{"formula": "Cu4TiTe4", "sg": "I-42m", "xc": "r2SCAN meta-GGA", "elastic constant (C11) [GPa]": 82.7, "elastic constant (C12) [GPa]": 41.4, "elastic constant (C13) [GPa]": 43.8, "elastic constant (C33) [GPa]": 89.9, "elastic constant (C44) [GPa]": 33.4, "elastic constant (C66) [GPa]": 38.0}
{"formula": "C7H5Cl2FN2O3", "sg": "P-1", "xc": "r2SCAN+rVV10", "elastic constant (C11) [GPa]": 25.5, "elastic constant (C12) [GPa]": 9.7, "elastic constant (C13) [GPa]": 8.2, "elastic constant (C22) [GPa]": 35.6, "elastic constant (C23) [GPa]": 7.7, "elastic constant (C33) [GPa]": 33.2}
{"formula": "Sc6RuGa2", "sg": "P-62m", "xc": "r2SCAN meta-GGA", "elastic constant (C11) [GPa]": 129, "elastic constant (C12) [GPa]": 42.1, "elastic constant (C13) [GPa]": 70.6, "elastic constant (C33) [GPa]": 96.4, "elastic constant (C44) [GPa]": 56.5}
{"formula": "CuInSe2", "sg": "P3m1", "xc": "r2SCAN+rVV10", "elastic constant (C11) [GPa]": 89.7, "elastic constant (C12) [GPa]": 53.5, "elastic constant (C13) [GPa]": 35.5, "elastic constant (C33) [GPa]": 113, "elastic constant (C44) [GPa]": 12.3, "elastic constant (C14) [GPa]": -0.5}
{"formula": "MnNb3(PO4)6", "sg": "P1", "xc": "r2SCAN+U", "elastic constant (C11) [GPa]": 126, "elastic constant (C12) [GPa]": 32.0, "elastic constant (C13) [GPa]": 45.9, "elastic constant (C22) [GPa]": 125, "elastic constant (C23) [GPa]": 46.7, "elastic constant (C33) [GPa]": 69.3}
{"formula": "CaRhZn2Ga", "sg": "Imm2", "xc": "r2SCAN meta-GGA", "elastic constant (C11) [GPa]": 82.9, "elastic constant (C12) [GPa]": 67.6, "elastic constant (C13) [GPa]": 78.2, "elastic constant (C22) [GPa]": 95.9, "elastic constant (C23) [GPa]": 82.5, "elastic constant (C33) [GPa]": 121}
{"formula": "Sc2MnPd", "sg": "P4/mmm", "xc": "r2SCAN meta-GGA", "elastic constant (C11) [GPa]": 124, "elastic constant (C12) [GPa]": 64.1, "elastic constant (C13) [GPa]": 65.6, "elastic constant (C33) [GPa]": 120, "elastic constant (C44) [GPa]": 41.6, "elastic constant (C66) [GPa]": 47.2}
{"formula": "MoRh2Pt", "sg": "Ama2", "xc": "r2SCAN meta-GGA", "elastic constant (C11) [GPa]": 485, "elastic constant (C12) [GPa]": 208, "elastic constant (C13) [GPa]": 213, "elastic constant (C22) [GPa]": 465, "elastic constant (C23) [GPa]": 193, "elastic constant (C33) [GPa]": 460}
{"formula": "Lu2Co(SO4)2(TeO3)2", "sg": "P-1", "xc": "r2SCAN+U", "elastic constant (C24) [GPa]": -9.1, "elastic constant (C25) [GPa]": 1.7, "elastic constant (C26) [GPa]": 21.0, "elastic constant (C34) [GPa]": -15.8, "elastic constant (C35) [GPa]": -4.6, "elastic constant (C36) [GPa]": 0.6}
{"formula": "La2MnN3", "sg": "Immm", "xc": "r2SCAN meta-GGA", "elastic constant (C11) [GPa]": 219, "elastic constant (C12) [GPa]": 87.5, "elastic constant (C13) [GPa]": 90.6, "elastic constant (C22) [GPa]": 290, "elastic constant (C23) [GPa]": 98.4, "elastic constant (C33) [GPa]": 285}
{"formula": "La10Bi8O27", "sg": "P1", "xc": "r2SCAN meta-GGA", "elastic constant (C24) [GPa]": -7.9, "elastic constant (C25) [GPa]": 0.1, "elastic constant (C26) [GPa]": 0.2, "elastic constant (C34) [GPa]": -4.2, "elastic constant (C35) [GPa]": 0.4, "elastic constant (C36) [GPa]": 0.2}
{"formula": "C17H15BrO", "sg": "C2", "xc": "r2SCAN+rVV10", "elastic constant (C11) [GPa]": 23.8, "elastic constant (C12) [GPa]": 4.6, "elastic constant (C13) [GPa]": 9.8, "elastic constant (C22) [GPa]": 20.2, "elastic constant (C23) [GPa]": 6.1, "elastic constant (C33) [GPa]": 20.8}
{"formula": "CuNb2Se4S2", "sg": "C2/m", "xc": "r2SCAN+rVV10", "elastic constant (C46) [GPa]": -2.1}
{"formula": "Bi2CoPdO6", "sg": "P2_1/c", "xc": "r2SCAN+U", "elastic constant (C46) [GPa]": -0.9}
{"formula": "Sr6YMn(BO3)6", "sg": "P-1", "xc": "r2SCAN+U", "elastic constant (C11) [GPa]": 138, "elastic constant (C12) [GPa]": 61.4, "elastic constant (C13) [GPa]": 54.2, "elastic constant (C22) [GPa]": 138, "elastic constant (C23) [GPa]": 66.4, "elastic constant (C33) [GPa]": 154}
{"formula": "BaGaCr2O8", "sg": "P-3", "xc": "r2SCAN+U", "elastic constant (C15) [GPa]": 0.3}
{"formula": "KMg2Cd2As3", "sg": "R-3m", "xc": "r2SCAN+rVV10", "elastic constant (C11) [GPa]": 95.8, "elastic constant (C12) [GPa]": 36.0, "elastic constant (C13) [GPa]": 16.3, "elastic constant (C33) [GPa]": 58.2, "elastic constant (C44) [GPa]": 23.3, "elastic constant (C14) [GPa]": 2.4}
{"formula": "CH2HgN5", "sg": "P21/c", "xc": "r2SCAN+rVV10", "elastic constant (C44) [GPa]": 6.4, "elastic constant (C55) [GPa]": 29.9, "elastic constant (C66) [GPa]": 10.2, "elastic constant (C15) [GPa]": 24.3, "elastic constant (C25) [GPa]": 19.0, "elastic constant (C35) [GPa]": 10.2}
{"formula": "Sc8Cu2Ga", "sg": "C2/m", "xc": "r2SCAN meta-GGA", "elastic constant (C44) [GPa]": 50.3, "elastic constant (C55) [GPa]": 36.8, "elastic constant (C66) [GPa]": 31.0, "elastic constant (C15) [GPa]": 4.0, "elastic constant (C25) [GPa]": 0.1, "elastic constant (C35) [GPa]": -12.8}
{"formula": "BaBON", "sg": "P2_1/c", "xc": "r2SCAN meta-GGA", "elastic constant (C44) [GPa]": 31.7, "elastic constant (C55) [GPa]": 31.3, "elastic constant (C66) [GPa]": 34.5, "elastic constant (C15) [GPa]": -12.1, "elastic constant (C25) [GPa]": -10.1, "elastic constant (C35) [GPa]": -15.1}
{"formula": "rock-salt SnP", "sg": "Fm-3m", "xc": "r2SCAN meta-GGA", "elastic constant (C11) [GPa]": 174, "elastic constant (C12) [GPa]": 36.4, "elastic constant (C44) [GPa]": 39.7}
{"formula": "GdY3(PO4)4", "sg": "Cm", "xc": "r2SCAN meta-GGA", "elastic constant (C11) [GPa]": 279, "elastic constant (C12) [GPa]": 60.2, "elastic constant (C13) [GPa]": 136, "elastic constant (C22) [GPa]": 273, "elastic constant (C23) [GPa]": 69.6, "elastic constant (C33) [GPa]": 293}
{"formula": "Sc2Mg2CuAu2Zn", "sg": "P-4m2", "xc": "r2SCAN meta-GGA", "elastic constant (C11) [GPa]": 160, "elastic constant (C12) [GPa]": 40.7, "elastic constant (C13) [GPa]": 80.3, "elastic constant (C33) [GPa]": 119, "elastic constant (C44) [GPa]": 61.0, "elastic constant (C66) [GPa]": 21.3}
{"formula": "KTaS4", "sg": "C2/c", "xc": "r2SCAN+rVV10", "elastic constant (C44) [GPa]": 20.0, "elastic constant (C55) [GPa]": 13.6, "elastic constant (C66) [GPa]": 3.2, "elastic constant (C15) [GPa]": -3.4, "elastic constant (C25) [GPa]": 4.1, "elastic constant (C35) [GPa]": -3.4}
{"formula": "Sr3IrO6", "sg": "R-3", "xc": "r2SCAN meta-GGA", "elastic constant (C15) [GPa]": 5.0}
{"formula": "Ba6BiSb2As", "sg": "P21/c", "xc": "r2SCAN+rVV10", "elastic constant (C44) [GPa]": 9.2, "elastic constant (C55) [GPa]": 3.4, "elastic constant (C66) [GPa]": 12.2, "elastic constant (C15) [GPa]": -0.7, "elastic constant (C25) [GPa]": -2.0, "elastic constant (C35) [GPa]": 0.9}
{"formula": "BaGe(SO4)2", "sg": "R-3m", "xc": "r2SCAN meta-GGA", "elastic constant (C11) [GPa]": 97.4, "elastic constant (C12) [GPa]": 35.4, "elastic constant (C13) [GPa]": 44.7, "elastic constant (C33) [GPa]": 122, "elastic constant (C44) [GPa]": 9.7, "elastic constant (C14) [GPa]": 3.2}
{"formula": "Bi2Ti2O7", "sg": "Fd-3m", "xc": "r2SCAN meta-GGA", "elastic constant (C11) [GPa]": 308, "elastic constant (C12) [GPa]": 131, "elastic constant (C44) [GPa]": 76.8}
{"formula": "Sr3MgTa2O9", "sg": "P-3m1", "xc": "r2SCAN meta-GGA", "elastic constant (C11) [GPa]": 282, "elastic constant (C12) [GPa]": 91.0, "elastic constant (C13) [GPa]": 90.4, "elastic constant (C33) [GPa]": 288, "elastic constant (C44) [GPa]": 92.2, "elastic constant (C14) [GPa]": 1.9}
{"formula": "Sc2MgInN", "sg": "P4/mmm", "xc": "r2SCAN meta-GGA", "elastic constant (C11) [GPa]": 217, "elastic constant (C12) [GPa]": 52.3, "elastic constant (C13) [GPa]": 58.3, "elastic constant (C33) [GPa]": 161, "elastic constant (C44) [GPa]": 95.0, "elastic constant (C66) [GPa]": 90.9}
{"formula": "BaIr2In3", "sg": "Cmcm", "xc": "r2SCAN meta-GGA", "elastic constant (C11) [GPa]": 79.7, "elastic constant (C12) [GPa]": 83.6, "elastic constant (C13) [GPa]": 45.3, "elastic constant (C22) [GPa]": 155, "elastic constant (C23) [GPa]": 69.8, "elastic constant (C33) [GPa]": 182}
{"formula": "Y3Pt3InSn2", "sg": "Amm2", "xc": "r2SCAN meta-GGA", "elastic constant (C44) [GPa]": 59.2, "elastic constant (C55) [GPa]": 65.9, "elastic constant (C66) [GPa]": 65.2}